Task: estimate the LAK on r²SCAN geometries result for an O atom (bonded to 1 Ga and 2 Zn; 3.63 Å from the defect) at an O vacancy holding two H (charge +2; as one H on metal and a hydroxyl; the missing O was bonded to 3 In and 1 Zn; nearest metals In at 2.1 Å, In at 2.1 Å, In at 2.6 Å, Zn at 2.7 Å and Ga at 3.2 Å) in amorphous InGaZnO4 generated with a cooling rate of 3 K/ps (remark: such values missed their lab check; a learned potential made the glass).
Answer: NQCC C_Q for ¹⁷O 4.64 MHz